Calculations on B on a Si site at the Si-terminated CoSi2(111)/bcc Ta(110) coincidence interface (solute substituted into the most open Si site, one per 1.22 nm², 5:8 surface cells matched, rotation angle 24.7°, Ta strains 0.5% and -1.5%) with DFT-r2SCAN (remark: not checked against measurements; an idealized interface, with no sites tried inside the Ta) yield an energy change on moving the solute from a substitutional site in bulk CoSi2 to the segregation site of -1.45 eV.

With DFT-r2SCAN, we obtain for Ti substituting for Si at the coincidence interface of Si-terminated CoSi2(111) with N-terminated WC-type TaN(0001) (substituting on the most open Si site, one solute atom per 0.86 nm², matched at 7:12 surface cells, rotated by 10.9°, TaN strained by -2.2% and -2.2%) (remark: not checked against measurements; an idealized interface, with no sites tried inside the TaN; a lower structure may exist; the clean interface may be only metastable) an energy change on moving the solute from a substitutional site in bulk CoSi2 to the segregation site of -0.51 eV.

Calculations on Cu substituting for Si at the coincidence interface of Si-terminated CoSi2(111) with N-terminated wurtzite AlN(000-1) (substituting on the most compressed Si site, one solute atom per 1.10 nm², matched at 9:13 surface cells, rotated by 13.9°, AlN strained by 0.7% and 0.7%) with DFT-r2SCAN (remark: not checked against measurements; an idealized interface, with no sites tried inside the AlN) yield an energy change on moving the solute from a substitutional site in bulk CoSi2 to the segregation site of -0.02 eV.